Task: estimate the the learned potential PET-OMATPES, at its own relaxed structure and not DFT's result for U2Re2Os (space group R-3m).
Answer: MLIP-relaxed volume 18.28 Å^3/atom, E_f (MLIP energies, MLIP-relaxed geometries) -0.021 eV/atom and MLIP energy above competing phases (MLIP-relaxed structures) 99 meV atom⁻¹

Task: estimate the the learned potential PET-OMat, at its own relaxed structure and not DFT's result for NdPbSb2 (space group Pmmn).
Answer: MLIP-relaxed volume 31.67 Å^3/atom, E_f (MLIP energies, MLIP-relaxed geometries) -0.568 eV/atom and MLIP energy above competing phases (MLIP-relaxed structures) 32 meV atom⁻¹

Task: estimate the the learned potential PET-MAD, at its own relaxed structure and not DFT's result for PtZnGe (space group P4/nmm).
Answer: MLIP-relaxed volume 16.51 Å^3/atom, E_f (MLIP energies, MLIP-relaxed geometries) -0.295 eV/atom and MLIP energy above competing phases (MLIP-relaxed structures) 140 meV atom⁻¹

Q: What does the learned potential PET-MAD, at its own relaxed structure and not DFT's give for Pt3Be4 (space group R-3)?
A: The MLIP-relaxed volume is 11.04 Å^3/atom, the E_f (MLIP energies, MLIP-relaxed geometries) is -0.662 eV/atom and the MLIP energy above competing phases (MLIP-relaxed structures) is 65 meV atom⁻¹.

Task: estimate the the learned potential PET-OMATPES, at its own relaxed structure and not DFT's result for Th2V2Fe15 (space group R-3m).
Answer: MLIP-relaxed volume 14.22 Å^3/atom, E_f (MLIP energies, MLIP-relaxed geometries) -0.012 eV/atom and MLIP energy above competing phases (MLIP-relaxed structures) 29 meV atom⁻¹

Task: estimate the the learned potential PET-OMATPES, at its own relaxed structure and not DFT's result for PbMn2O4 (space group Ama2).
Answer: MLIP-relaxed volume 12.43 Å^3/atom, E_f (MLIP energies, MLIP-relaxed geometries) -1.808 eV/atom and MLIP energy above competing phases (MLIP-relaxed structures) 51 meV atom⁻¹

Task: estimate the the learned potential PET-OMATPES, at its own relaxed structure and not DFT's result for CeNi2Zn4 (space group I4/mmm).
Answer: MLIP-relaxed volume 15.01 Å^3/atom, E_f (MLIP energies, MLIP-relaxed geometries) -0.241 eV/atom and MLIP energy above competing phases (MLIP-relaxed structures) 95 meV atom⁻¹

Q: What does the learned potential PET-OMATPES, at its own relaxed structure and not DFT's give for NiSc2GaO6 (space group P-6m2)?
A: The MLIP-relaxed volume is 10.85 Å^3/atom, the E_f (MLIP energies, MLIP-relaxed geometries) is -2.641 eV/atom and the MLIP energy above competing phases (MLIP-relaxed structures) is 62 meV atom⁻¹.

Q: What does the learned potential PET-OMATPES, at its own relaxed structure and not DFT's give for RbNiMn2O6 (space group Cm)?
A: The MLIP-relaxed volume is 14.23 Å^3/atom, the E_f (MLIP energies, MLIP-relaxed geometries) is -1.848 eV/atom and the MLIP energy above competing phases (MLIP-relaxed structures) is -46 meV atom⁻¹.

Task: estimate the the learned potential PET-MAD, at its own relaxed structure and not DFT's result for TaNF (space group R-3m).
Answer: MLIP-relaxed volume 12.26 Å^3/atom, E_f (MLIP energies, MLIP-relaxed geometries) -1.784 eV/atom and MLIP energy above competing phases (MLIP-relaxed structures) 388 meV atom⁻¹

Q: What does the learned potential PET-OMat, at its own relaxed structure and not DFT's give for TbTiNiSb4 (space group Pmm2)?
A: The MLIP-relaxed volume is 23.04 Å^3/atom, the E_f (MLIP energies, MLIP-relaxed geometries) is -0.472 eV/atom and the MLIP energy above competing phases (MLIP-relaxed structures) is 104 meV atom⁻¹.

Task: estimate the the learned potential PET-MAD, at its own relaxed structure and not DFT's result for TiBeGe (space group P4/nmm).
Answer: MLIP-relaxed volume 13.32 Å^3/atom, E_f (MLIP energies, MLIP-relaxed geometries) -0.408 eV/atom and MLIP energy above competing phases (MLIP-relaxed structures) 71 meV atom⁻¹

Task: estimate the the learned potential PET-MAD, at its own relaxed structure and not DFT's result for KCdI3 (space group Pnma).
Answer: MLIP-relaxed volume 38.25 Å^3/atom, E_f (MLIP energies, MLIP-relaxed geometries) -1.100 eV/atom and MLIP energy above competing phases (MLIP-relaxed structures) 30 meV atom⁻¹

Task: estimate the the learned potential PET-MAD, at its own relaxed structure and not DFT's result for PtAlSn (space group F-43m).
Answer: MLIP-relaxed volume 19.50 Å^3/atom, E_f (MLIP energies, MLIP-relaxed geometries) -0.706 eV/atom and MLIP energy above competing phases (MLIP-relaxed structures) 37 meV atom⁻¹

Q: What does the learned potential PET-OMATPES, at its own relaxed structure and not DFT's give for MnSnO4H2 (space group Pc)?
A: The MLIP-relaxed volume is 10.55 Å^3/atom, the E_f (MLIP energies, MLIP-relaxed geometries) is -1.554 eV/atom and the MLIP energy above competing phases (MLIP-relaxed structures) is 22 meV atom⁻¹.

Task: estimate the the learned potential PET-MAD, at its own relaxed structure and not DFT's result for CuNbS3 (space group Cmcm).
Answer: MLIP-relaxed volume 20.62 Å^3/atom, E_f (MLIP energies, MLIP-relaxed geometries) -0.817 eV/atom and MLIP energy above competing phases (MLIP-relaxed structures) 68 meV atom⁻¹